First-principles data

crystal & space group & system & functional & remark & result & experiment \\
\hline
trigonal NaW$_{3}$O$_{9}$ & P-3m1 & - & r2SCAN & - & formation enthalpy -2.33 eV atom⁻¹ & - \\
hexagonal Sc$_{2}$O$_{2}$Se & P6$_{3}$/mmc & - & r2SCAN & - & static relative permittivity 17.4 & - \\
hexagonal Li$_{3}$Ir$_{2}$Pd & P-6m2 & - & PBEsol & - & ρ(300 K) with SOC for 8 nm × 8 nm wire 12.2 μΩ-cm & - \\
BaHg5Te & P4/nmm & - & r²SCAN+rVV10 & - & net magnetic moment μ 0.00 Bohr magnetons per atom & - \\
rhombohedral Ge$_{2}$TeSe & R-3m & gap: G0W0, wavelength: 1064, thickness: 500 & an independent-particle absorption spectrum (r²SCAN, shifted to G0W0's gap) & - & calculated offset of the absorption edge above E$_{g}$ 0.44 eV; linear absorption coefficient at a wavelength of 1064 nm 10.78 per μm; optical constant n at 1064 nm 4.96; birefringence at 1064 nm 1.527 & - \\
trigonal Rb$_{3}$Sn$_{2}$O$_{3}$Br & P-3m1 & - & the Bethe-Salpeter equation (on r²SCAN's bands) & - & Bethe-Salpeter binding energy E$_{b}$ of the first singlet exciton 0.517 eV; energy of the first bright exciton relative to the lowest singlet exciton 0.000 meV; energy of the first non-dark singlet exciton relative to the lowest singlet 0.000 meV; total oscillator strength per unit volume of the lowest-energy bright exciton 2.80 per nm³; polarization-maximized oscillator strength of the lowest bright excitonic transition 4.2 per nm³; exciton singlet–triplet splitting 422.1 meV & - \\
Nb5W & P-3m1 & - & PBEsol & - & Allen–Dynes logarithmic average frequency 14.8 meV; intrinsic London penetration depth 34 nm; ξ$_{0}$ (clean limit) 57 nm; relative spread of the superconducting gap Δ$_{k}$ across the Fermi surface 26 %; λ⟨ω²⟩ 285 meV² & - \\
Nd2O3 & P-3m1 & - & r2SCAN & - & formation enthalpy -3.61 eV atom⁻¹ & formation enthalpy = -432.1 kcal/mol (hexagonal, 298 K) \\
monoclinic Na$_{2}$MgSiO$_{4}$ & Pc & - & HSE06 & - & calculated min. direct gap 5.75 eV & - \\
hexagonal Ba$_{2}$CaI$_{3}$Br$_{3}$ & P-62m & - & r²SCAN+rVV10 & - & lowest optical phonon frequency at Γ 58 cm⁻¹; frequency of the highest optical mode at the Γ point (LO–TO splitting included) 165 cm⁻¹; mean polar phonon frequency 86 cm⁻¹ & - \\
tetragonal Li$_{3}$CuCl$_{2}$ & P4/nmm & - & r2SCAN & - & hyperbolic window width ΔE 0.51 eV; CIELAB chroma C*$_{ab}$ 12; CIELAB lightness 77; a* (CIE 1976 L*a*b*) 1; b* 12; solar-weighted absorptance of a planar surface 54 % & - \\
orthorhombic Sr(PF$_{6}$)Cl & Pnma & - & HSE06 & - & calculated bandgap 7.33 eV & - \\
monoclinic Ca$_{3}$Rh$_{2}$O$_{6}$ & C2/m & - & r2SCAN & - & net magnetic moment μ 0.00 Bohr magnetons per atom & - \\
tetragonal NaAlO$_{2}$ & I-42d & - & r2SCAN & without LO-TO splitting & highest Γ-point phonon frequency 812 cm⁻¹ & - \\
tetragonal Ta$_{2}$Te & P4/nmm & - & r²SCAN+D4 & - & product of bulk resistivity and mean free path along the least favourable axis 42.0 10⁻¹⁶ Ω m²; average basal-plane plasma frequency ω$_{pl}$ 2.58 eV & - \\
Sr6N3Br2F & P-3m1 & - & at 0 K, the Pockels tensor & - & largest component of the clamped Pockels tensor 0.00 pm/V; best-direction ratio of clamped n³r to the dielectric constant along the field 0.00 pm/V; largest product of refractive index cubed and clamped Pockels coefficient 0.00 pm/V & - \\
monoclinic Sc$_{2}$HfSe$_{4}$ & Pm & - & r²SCAN+rVV10 & - & cell volume per atom 22.1 Å3/atom & - \\
berndtite (SnS$_{2}$) & P-3m1 & - & r²SCAN+rVV10 & - & hole effective mass in the heaviest direction 3.63 m_e; separation ΔE between the top valence band and the next lower band at the hole band edge 0.41 eV; closest approach in energy of the next band to the lowest conduction band in the vicinity of the CBM 3.21 eV; minimum splitting between the top two valence bands near the VBM 0.02 eV & - \\
NaZn2GaTe4 & I-42m & - & r²SCAN+rVV10 & - & max(⟨m$_{e}$*⟩, ⟨m$_{h}$*⟩) 0.69 m_e & - \\
Tc2PdAl2 & I4/mmm & - & linear response in PBEsol & - & λ 0.27 & - \\
tetragonal NaLiBeI$_{4}$ & I-4 & - & r²SCAN+rVV10 & - & bulk modulus B$_{0}$ 13 GPa & - \\
CsBa2SnS4Cl & P21/c & - & r²SCAN+rVV10 & - & net magnetic moment μ 0.00 Bohr magnetons per atom & - \\
hexagonal Sr$_{5}$(PO$_{4}$)$_{3}$Cl & P6$_{3}$/m & - & r²SCAN+rVV10 & - & static relative permittivity 9.0 & - \\
monoclinic MoTe$_{2}$O$_{7}$ & P2$_{1}$/c & - & r2SCAN & - & formation enthalpy -1.47 eV atom⁻¹ & - \\